DFT results

Q: What does Tersoff (force field) give for Ge3Si in P3m1 (-1.5% uniaxial strain along [0001], other dimensions held)?
A: The lowest optical phonon at the zone centre (negative if imaginary) is 117.3 cm⁻¹.

Task: estimate the PET-OMAD-S (machine-learned potential) result for Al2In in #139 (at 12 GPa).
Answer: lowest optical phonon at the zone centre (negative if imaginary) 81.41 cm⁻¹

Task: estimate the DFT-LDA result for Y2InN3 in I4/mmm.
Answer: lowest optical phonon at the zone centre (negative if imaginary) 103.1 cm⁻¹

Task: estimate the DFT (PBEsol) result for NaBrF2 in #166.
Answer: lowest optical phonon at the zone centre (negative if imaginary) -80.00 cm⁻¹, mean electronic relative permittivity 2.489, long-wavelength refractive index (mean over directions) 1.578 and birefringence (extraordinary less ordinary index) 0.257

Q: What does PET-OMat-S (machine-learned potential) give for ScTaO4 in C2/c (on the lattice of YTaO4)?
A: The lowest optical phonon at the zone centre (negative if imaginary) is 59.58 cm⁻¹.

Q: What does PET-OMAD-S (machine-learned potential) give for GaIn3N3As in #156 (+1.5% shear strain between [0001] and [11-20])?
A: The lowest optical phonon at the zone centre (negative if imaginary) is 42.23 cm⁻¹.

Task: estimate the DFT (PBEsol) result for ordered Sn0.25Si0.75 in #160 (+1.5% uniaxial strain along [0001]).
Answer: lowest optical phonon at the zone centre (negative if imaginary) 76.07 cm⁻¹

Q: What does PET-OMat-S (machine-learned potential) give for B2 iron rhodium (-4.5% biaxial strain in the (001) plane, other dimensions held)?
A: The lowest optical phonon at the zone centre (negative if imaginary) is 238.4 cm⁻¹.

Task: estimate the DFT (PBE) result for BiCuSCl2 in #63 (-3% uniaxial strain along [010], other dimensions held).
Answer: lowest optical phonon at the zone centre (negative if imaginary) -34.36 cm⁻¹

Q: What does PET-OMat-S (machine-learned potential) give for Cr2W4CN in #164?
A: The lowest optical phonon at the zone centre (negative if imaginary) is -93.92 cm⁻¹.

Task: estimate the DFT (PBE) result for L12 Pd3V (remark: not the ground state).
Answer: lowest optical phonon at the zone centre (negative if imaginary) 131.5 cm⁻¹

Task: estimate the DFT (PBEsol) result for Cu2Ni2N in #123.
Answer: lowest optical phonon at the zone centre (negative if imaginary) 127.1 cm⁻¹

Task: estimate the PET-OMat-S (machine-learned potential) result for CoHgBa2O4 in #123.
Answer: lowest optical phonon at the zone centre (negative if imaginary) 51.67 cm⁻¹

Q: What does r2SCAN meta-GGA give for Zn4GeSiO8 in #82?
A: The lowest optical phonon at the zone centre (negative if imaginary) is 95.50 cm⁻¹.

Task: estimate the DFT (PBEsol) result for alpha-lithium gallate in #166 (-1.5% uniaxial strain along [0001], other dimensions held).
Answer: lowest optical phonon at the zone centre (negative if imaginary) 230.9 cm⁻¹

Q: What does DFT (PBE) give for AgNaCl2 in #156?
A: The lowest optical phonon at the zone centre (negative if imaginary) is 31.74 cm⁻¹.

Q: What does DFT-LDA give for CuPt-ordered Ga0.5Al0.5As in #160 (-2.25% uniaxial strain along [0001])?
A: The lowest optical phonon at the zone centre (negative if imaginary) is 60.45 cm⁻¹.

Task: estimate the GFN1-xTB (tight binding) result for Ga4AlN5 in R3m.
Answer: lowest optical phonon at the zone centre (negative if imaginary) 63.91 cm⁻¹

Task: estimate the DFT (PBEsol) result for Al2GaPAs2 in #156 (at 0.5 GPa).
Answer: lowest optical phonon at the zone centre (negative if imaginary) 59.64 cm⁻¹ and mean electronic relative permittivity 10.23

Task: estimate the GFN1-xTB (tight binding) result for ordered In0.5Ga0.5N in #156 (+0.75% uniaxial strain along [1-100]).
Answer: lowest optical phonon at the zone centre (negative if imaginary) 78.64 cm⁻¹

Q: What does MACE-MPA-0 (machine-learned potential) give for CsCl-type ruthenium aluminide (+2% biaxial strain in the (001) plane)?
A: The lowest optical phonon at the zone centre (negative if imaginary) is 262.4 cm⁻¹.

Q: What does DFT (PBE) give for HgSiN2 in #156?
A: The lowest optical phonon at the zone centre (negative if imaginary) is 70.54 cm⁻¹.

Task: estimate the CHGNet 0.3.0+D3(BJ) (machine-learned potential) result for Al4Te2SeS in P3m1.
Answer: lowest optical phonon at the zone centre (negative if imaginary) 12.84 cm⁻¹

Task: estimate the r2SCAN meta-GGA result for chalcopyrite-type zinc tin antimonide (at 1 GPa).
Answer: lowest optical phonon at the zone centre (negative if imaginary) 46.96 cm⁻¹